compound & system & functional & remark & result \\
\hline
OH-terminated amorphous SiO$_2$ (4.1 OH nm⁻²) & etch step (*O)SiF3 + Cl2(g) → *OCl + SiClF3(g) (Cl2 breaking the last Si-O back bond; once the site has reacted with 1 HF), initial d(Si-F) = 1.56, 1.57, 1.58 Å and d(Si-O) = 1.59 Å at the reacting Si, 1.59 Å bond broken, cell area 1.45 nm² & r2SCAN+rVV10 & one patch of a glass that a learned potential made; one site of one small amorphous model; the surface is metastable, as it has a lower form & Si-Cl distance at the transition state (a bond that the reaction forms) 2.40 Å; O-Cl distance at the transition state (a bond that the reaction forms) 2.22 Å; TS bond distance of the Cl–Cl bond cleaved in the reaction 3.13 Å; scissile Si–O bond length in the transition structure 1.71 Å \\
Cl-terminated Si$_{0.5}$Ge$_{0.5}$(100)-(2×1) with one Cl per dimer atom & etch step (*Si)GeCl3 → *SiCl + GeCl2(g) (GeCl2 leaving; once the site has reacted with 2 HCl), cleaving the 2.15 and 2.43 Å bonds of the Ge initially bound to Cl (2.15, 2.15, 2.15 Å) and Si (2.43 Å), 1.22 nm² slab cell & r2SCAN+rVV10 & includes the strain of a crowded layer; one random arrangement of the alloy & Si-Cl distance at the transition state (a bond that the reaction forms) 2.24 Å; scissile Ge–Cl bond length in the transition structure 2.69 Å; scissile Ge–Si bond length in the transition structure 2.65 Å \\